Computed values

B2GP-PLYP-D3(BJ)//ωB97X-D3(BJ) gives the AlO + O⁺ + 2e⁻ channel in the electron ionization of gas-phase AlO2 (remark: not checked against measurements) a 0 K thermochemical threshold energy of 17.55 eV.
B2GP-PLYP-D3(BJ)//ωB97X-D3(BJ) gives the gas-phase dissociative ionization e⁻ + AlCl2(dmp) → AlCl2 + dmp⁺ (rearranged) + 2 e⁻ (dmp: 3-dimethylaminopropyl) (remark: not checked against measurements) a 0 K thermochemical threshold energy of 9.66 eV.
r2SCAN-D4//ωB97X-D3(BJ) gives the gas-phase dissociative electron attachment e⁻ + SiCl3(OMe) → SiCl2(OMe) + Cl⁻ (remark: not checked against measurements) a 0 K thermochemical threshold energy of 1.11 eV.
r2SCAN-D4//ωB97X-D3(BJ) predicts that the gas-phase ion-pair dissociation e⁻ + SiCl2(CO) → SiCl(CO)⁺ + Cl⁻ + e⁻ (remark: not checked against measurements) has a 0 K thermochemical threshold energy of 7.82 eV.
ωB97M-V//ωB97X-D3(BJ) gives the gas-phase dipolar dissociation e⁻ + GeF2(NH2) → GeF2⁻ + NH2⁺ + e⁻ (remark: not checked against measurements) a 0 K thermochemical threshold energy of 11.68 eV.
B2GP-PLYP-D3(BJ)//ωB97X-D3(BJ) predicts that the gas-phase dissociative electron attachment e⁻ + PH(OMe) → PH + OCH3⁻ (remark: not checked against measurements) has a 0 K thermochemical threshold energy of 1.82 eV.
CCSD(T)//ωB97X-D3(BJ) predicts that the gas-phase dissociative electron attachment e⁻ + SiH(OMe)3 → SiH(OMe)2⁻ + OCH3 (remark: not checked against measurements) has a 0 K thermochemical threshold energy of 4.01 eV.
r2SCAN-D4//ωB97X-D3(BJ) gives the gas-phase ion-pair formation e⁻ + GaBr3(py) → GaBr3⁻ + pyridine⁺ + e⁻ (py: pyridine) (remark: not checked against measurements) a 0 K thermochemical threshold energy of 8.11 eV.
ωB97M-V//ωB97X-D3(BJ) predicts that the dissociative attachment process e + C2H2 → CH + CH⁻ in the gas phase (parent molecule: acetylene) (remark: not checked against measurements) has a 0 K thermochemical threshold energy of 8.58 eV.
r2SCAN-D4//ωB97X-D3(BJ) predicts that CrOCl⁻ formation by electron attachment to gas-phase CrOCl2 with loss of a neutral chlorine atom (remark: not checked against measurements) has a 0 K thermochemical threshold energy of 2.02 eV.
r2SCAN-D4//ωB97X-D3(BJ) gives the gas-phase dissociative ionization e⁻ + MoCp(OMe)2 → MoCp(OMe) + OCH3⁺ (rearranged) + 2 e⁻ (remark: not checked against measurements) a 0 K thermochemical threshold energy of 10.63 eV.
PBE0-D3(BJ)//ωB97X-D3(BJ) gives the gas-phase dissociative electron attachment e⁻ + BMeF2 → BMeF⁻ + F (remark: not checked against measurements) a 0 K thermochemical threshold energy of 7.01 eV.